Calculated properties

Task: estimate the RPBE + transition-state theory with r2SCAN vibrations result for Al3Nb (I4/mmm) (0.2 at.% excess Nb, D022 structure) (remark: the same calculation in r2SCAN missed its lab check on diffusion in compounds; leaves out a mechanism that could be faster; a lower path may exist).
Answer: Ea(Df.u., ∥ c, 300 °C) for net transport of whole formula units, non-tracer 2.53 eV, lg(D∥c/(cm²/s)) for net, non-tracer transport of complete formula units, T = 100 °C -37.3, lg(D∥c/(cm²/s)) for net, non-tracer transport of complete formula units, T = 300 °C -25.4 and lg(D∥c/(cm²/s)) for net, non-tracer transport of complete formula units, T = 400 °C -22.1

Task: estimate the r2SCAN+rVV10 result for the reaction Ta-O + HF → Ta-F + H-O of one molecule with one Ta-O bond in Ta2O5 (amorphous) (at one 2.01 Å bond picked for a low transition state, with the attacked Ta bonded to 5 O, and the leaving O to 3 Ta at angles of 100° and 141° to the bond) (remark: a learned potential made the glass; the attacked bond doesn't fully break).
Answer: zero-point energy (ZPE) contribution to the transition state energy, referenced to the isolated molecule and the empty glass 0.00 eV and zero-point energy correction to the reaction energy (relative to the free gas and the empty glass) 0.12 eV

Q: What does RPBE on r2SCAN+rVV10 geometries give for isolated Hf atom on defective free-standing ML 1T-SnS2 (one V_S, upper S sublayer) (remark: not checked against measurements; may not be converged; the highest hop lies on one face, not in the crossing; a lower state that displaces an atom of the sheet isn't counted)?
A: The penetration barrier through the sheet from the most stable site is 3.32 eV.

Task: estimate the r2SCAN+rVV10 result for one sodium atom on an unsupported, defect-free monolayer of InSe (remark: not checked against measurements).
Answer: out-of-plane migration barrier through the layer from the landing site 2.36 eV

Q: What does r2SCAN give for the fcc Cu Σ17(410)[001] STGB with a solute S atom (one solute atom per 0.79 nm²) (remark: only its sign was checked against measurements)?
A: The free-surface minus interface segregation energy per solute atom (Rice-Wang, negative = embrittling), with the most stable site on either fracture surface is -1.77 eV and the solute-induced change in work of separation, with the solute at its most stable site on either fracture surface is -0.36 J/m^2.

Task: estimate the RPBE result for the CsCl-type NiAl(110) / 6.9 O atoms per nm² / CsCl-type NiAl(110) junction (listed from the bottom up, close-packed rows parallel) (remark: the same calculation in r2SCAN missed its lab check; an idealized interface; the parted faces rebuild).
Answer: W_sep at the weakest cut 2.13 J/m^2

Q: What does DD-RSH-CAM give for an Au_Si center in 4H-SiC (P63mc) (on the 2b site with 4 C neighbours at a mean 1.89 Å)?
A: The d_min(Au–C), q = +2 is 2.10 Å, the Au off-site displacement, q = +2 is 0.03 Å, the d_min(Au–C), q = +1 is 2.10 Å, the Au off-site displacement, q = +1 is 0.02 Å, the d_min(Au–C), q = 0 is 2.13 Å and the Au off-site displacement, q = 0 is 0.01 Å.

Q: What does HSE06 give for a Be_Hf center in monoclinic HfO2 (remark: the host's gap may be too narrow)?
A: The charge-state transition level (+2/+1) referenced to the VBM is 1.08 eV and the charge-state transition level (+2/+1) under the CBM is 4.61 eV.

Task: estimate the PBEsol result for vacancy-compensated antipolar Pbca-Hf0.5Zr0.5O2 (12.5 cation% Y, 6.25 cation% Ti, 3.12% of O sites vacant) (stress-free, one quasi-random Hf13Zr13Y4Ti2O62 cell) (remark: not checked against measurements).
Answer: shortest edge length of the pseudo-cubic unit cell 5.043 Å, intermediate-length cell edge in the pseudocubic setting 5.104 Å and length of the longest pseudocubic cell edge 5.235 Å

Q: What does HSE06 give for Ir on Ga's site in InGaZnO4 (P2/m) (Ga and Zn ordered in rows, charge +1, spin 1/2, about Cs symmetry, nucleus: O with 1 Ir at 1.89 Å, 2 Zn at 2.05 to 2.07 Å and 1 Ga at 2.23 Å, 1.89 Å from the atom with the most spin)?
A: The local p-channel spin population (PAW-sphere projection) is 0.084 electrons.

Q: What does HSE06 ΔSCF give for an O atom (bonded to 2 Si at 1.62 to 1.63 Å with an angle of 125°; 2.5 Å into the amorphous SiO2 from the SiO2/HfO2 interface nearest the channel's upper face) in a stack of Al-doped HfO2/SiO2 on Si(001) (remark: atoms' shifts narrowly missed their lab check; one small model of the interface)?
A: The ΔBE(O 1s) vs. the interior mean of the a-SiO2 on the channel's top surface is 0.30 eV.

Q: What does ωB97M-V//PBE0-D3(BJ) give for the gas-phase reaction InMe2Cl → InMe2 + Cl (remark: not checked against measurements)?
A: The enthalpy of bond dissociation at 298 K is 425.4 kJ mol⁻¹, the ΔG (298 K, 1 bar) is 385 kJ mol⁻¹, the ΔG (500 K, 1 bar) is 357 kJ mol⁻¹ and the ΔG (700 K, 1 bar) is 329 kJ mol⁻¹.

Q: What does r2SCAN+rVV10 give for the etch step (*Si)2(*SiH)Si(OH) + HF(g) → (*Si)2SiF(OH) + *SiH2 (HF breaking the Si-Si dimer bond) on H-terminated Si(100)-(2×1), one H per dimer atom (1.18 nm² cell)?
A: The zero-point energy correction to the activation barrier, relative to the adsorbed state is -0.14 eV, the ΔZPE‡ (separated reactants → TS) is -0.05 eV, the ZPVE correction to the adsorption energy before reaction is 0.08 eV and the zero-point correction to ΔEr, infinitely separated reactants to product is 0.04 eV.

Q: What does r2SCAN+rVV10 give for the band of the antisymmetric C-H stretch of CH3 bonded to Si (2 modes per cell) at the reacting site after the step SiH3CH3(g) → SiH2CH3* + H* (at two bonded surface atoms (bare Ge and bare Ge)) on otherwise H-covered Ge(110) (1.4 nm² cell) (remark: the product may have lower forms)?
A: The harmonic frequency ω of the band's lowest-frequency mode is 3101 cm^-1 and the ω_harm (highest mode of the band) is 3105 cm^-1.

Q: What does r2SCAN+rVV10 give for Gd-doped monoclinic HfO2 (P21/c) with Gd on 6.25% of cation sites and charge-compensating vacancies on 1.56% of O sites (clamped to the polar phase's (111) plane at +2% biaxial strain, in its own lowest orientation, one quasi-random Hf30Gd2O63 cell) (remark: not checked against measurements)?
A: The shortest edge length of the pseudo-cubic unit cell is 4.971 Å, the intermediate-length cell edge in the pseudocubic setting is 5.124 Å and the length of the longest pseudocubic cell edge is 5.309 Å.

Q: What does HSE06 give for Yb-doped wurtzite GaN with Yb on 8.33% of cation sites (stress-free, one quasi-random Ga44Yb4N48 cell, single domain) (remark: the same calculation in r2SCAN+rVV10 missed its lab check)?
A: The piezoelectric coefficient d33 is 4.4 pm/V, the piezoelectric coefficient d31 is -2.0 pm/V, the piezoelectric coefficient d15 is -3.1 pm/V and the d33,f (clamped film, along c) is 3.13 pm/V.